Formula  Space group  System  Method  Remark  Result
isolated neutral Sr–Ba diatomic system  -  different orbitals for different spins, lowest state found  scalar-relativistic r2SCAN  -  ⟨S²⟩(R = 0.8 Å) 0.00; ⟨S²⟩(R = 0.9 Å) 0.00; ⟨S²⟩(R = 1 Å) 2.01; ⟨S²⟩(R = 1.1 Å) 2.01; ⟨S²⟩(R = 1.2 Å) 0.00; ⟨S²⟩(R = 1.3 Å) 2.01
β-Si3N4(0001) with 6.0 F and 6.0 NH per nm²  -  surface F atom (bonded to Si, and to Al of the adsorbate; 0.1 Å below the adsorbate-free surface's top heavy atom) beside reacted AlMe2(OiPr) (split into C4H10AlFO (with F from the slab, on F) and CH3 (on Si)), surface concentration Γ = 0.67 nm⁻²  PBEsol ΔSCF on r2SCAN+rVV10 geometries  its lab check passed, but had no case like this; other products may be lower  binding energy Eb of the fluorine 1s level with respect to the vacuum level of the surface without adsorbates (calibrated to one measured line) 693.04 eV
Al₂O₃ on the cation-terminated In₀.₅Ga₀.₅As(001) surface  -  In atom (bonded to 3 As at 2.57 to 2.58 Å; 3.1 Å from the defect's centre; 3.7 Å into the In0.5Ga0.5As from the interface) at an As vacancy (charge +1; 1.9 Å into the In0.5Ga0.5As from the interface) in a stack  PBEsol ΔSCF on HSE06 geometries  atoms' shifts narrowly missed their lab check; one small model of the interface; the alloy is an ordered stand-in; not converged with the cell's size  In 3d chemical shift relative to the same atom in the absence of the defect 0.44 eV; initial-state In 3d binding energy shift relative to the same atom in the defect-free structure 0.49 eV
Al(CH₂CHCH₂)(CH₃)(ads) on CoAl(110) with Al/Co termination  -  -  RPBE//rev-vdW-DF2  the same calculation in rev-vdW-DF2 missed its lab check  reaction energy of formation from solid aluminum, gaseous CH₄ and gaseous H₂ 2.77 eV
Ta(NH₂)F₂* → Ta(NH₂)F* + F* on the N-terminated ε-TaN(101̄1) surface  -  -  RPBE//rev-vdW-DF2  this method puts whole depositions too far uphill  reaction energy with each species adsorbed separately -0.47 eV
Ru(acac)2(CO)₂/N₂O thermal ALD process for Ru on Ru(0001)  -  doses: 10 Pa for 2 s then 100 Pa for 10 s, with 5 s purges, acac: acetylacetonate  a mean-field microkinetic model on optB88-vdW//rev-vdW-DF2 (worse than guessing on published processes)  this model missed its lab check; the model has no sink for the precursor's carbon, so any that stays limits growth; no growth of Ru, with solid C favoured; that may be false, as this functional puts deposition too far uphill  net growth per cycle (GPC) of Ru at 100 °C 0.00 atoms/nm²
gas-phase reaction [Ga(iPr)3]2 → 2 Ga(iPr)3  -  -  PBE0-D3(BJ)  the dimer is a loose pair  dissociation enthalpy ΔH at 298 K 32.4 kJ mol⁻¹; ΔS of reaction at T = 298 K and p = 1 bar 179 J/(mol K)
F-covered Si(100) at 6.8 F atoms/nm², starting from the clean p(2×2) buckled-dimer surface  -  reaction HF(g) → F(surface) + 1/2 H2(g), 1.18 nm² surface cell  HSE06//r2SCAN+rVV10  r2SCAN+rVV10 missed its lab check on metals  ΔEr averaged over coverage from 0 to this value -1.87 eV
F-doped InGaZnO₄ (R3m, 6.25% of O sites substituted, 3.1×10²¹ cm⁻³)  -  crystal with Ga and Zn in separate layers, periodic array of neutral dopants, site beside 1 Ga and 3 Zn, at the undoped r2SCAN lattice, site symmetry 3m, no spin-orbit coupling  LAK on r2SCAN geometries  the same calculation in HSE06 missed its lab check; another form is close in energy, and other methods may prefer it  m*_opt ∥ c (undoped host, rigid bands, same n) 0.960 m_0; optical effective mass perpendicular to the c axis (undoped host, rigid bands, same electron concentration) 0.555 m_0
bare (1̄11) surface of monoclinic HfO₂  -  surface O atom (bonded to 2 Hf, and to C of the adsorbate; 0.1 Å above the adsorbate-free surface's top heavy atom) beside reacted hexafluorobutadiene (split into C4F5 (on Hf and O) and F (on Hf)), surface concentration Γ = 0.76 nm⁻²  r2SCAN+rVV10  other products may be lower  smallest bonded O–Hf distance 2.19 Å; longest O–Hf bond length 2.25 Å; bond length between surface O and adsorbate C 1.33 Å
a 2-atom Mo cluster on fluorinated α-Al2O3(0001), with 15.3 bridging F per nm²  -  lowest flat-lying form  r2SCAN+rVV10  -  minimum Mo–Mo distance within the cluster 2.01 Å; closest contact with a surface F atom 3.03 Å; Bader charge transfer from the cluster to the support (positive when the cluster loses electrons) 0.08 e; total Hirshfeld spin moment of the cluster 0.0 μB; cluster adhesion energy referenced to the unrelaxed gas-phase cluster in its supported shape (positive means bound) 0.26 eV
gaseous V(NH2)  -  name: amidovanadium  PBE0-D3(BJ)//ωB97X-D3(BJ)  the triplet is spin-contaminated, so the true gap may differ much  electronic energy of the triplet state with respect to the quintet state 0.71 eV
amorphous In-Ga-Zn-O (In:Ga:Zn = 1:2:1)  -  O atom (neighbours Ga at 1.83 Å (which has 4 O), Ga at 1.85 Å (4 O), Zn at 1.99 Å (5 O); 2.86 Å from the defect) at an O vacancy holding one H (charge +1; as H on metal; the missing O was bonded to 1 In, 2 Ga and 1 Zn; nearest metals Zn at 1.9 Å, In at 2.0 Å, Ga at 2.4 Å, Ga at 2.9 Å and Ga at 3.2 Å)  HSE06 ΔSCF on r2SCAN geometries  not checked against measurements; a learned potential made the glass; includes a lasting rearrangement of the glass; without the cell's charged background, about 0.2 eV higher per unit of positive charge  O 1s chemical shift in binding energy, referenced to the average of all O sites in the defect-free film 0.55 eV
amorphous In-Ga-Zn-O (In:Ga:Zn = 2:3:1)  -  O atom (bonded to 3 Ga; 3.90 Å from the defect) at an O vacancy (charge +2; the missing O was bonded to 1 In and 2 Ga; nearest metals In at 2.2 Å, Ga at 2.2 Å, Ga at 2.3 Å, In at 3.4 Å and Zn at 3.4 Å)  LAK on r2SCAN geometries  such values missed their lab check; a learned potential made the glass  ¹⁷O NMR quadrupolar coupling parameter C_Q 5.11 MHz
wurtzite gallium mononitride  No. 186  Ni interstitial defect, N↑ − N↓ equivalent to 1 μB at q = +1 and 0 μB at q = 0  DD-r2SCAN  -  mass-weighted structural difference ΔQ = (Σ mi ΔR_i²)^½ between charge states +1 and 0 4.17 amu^½ Å; peak atomic displacement for the +1/0 charge-state pair 0.41 Å
α-quartz silicon(IV) oxide  No. 154  C interstitial defect, charge 0, C1 symmetry, local vibrational mode: the 2nd highest of 2, an asymmetric Si-C-Si stretch, in a phonon gap  RPBE at r2SCAN's lattice  its lab check passed, but had no case like this  vibrational frequency in the harmonic approximation 996 cm^-1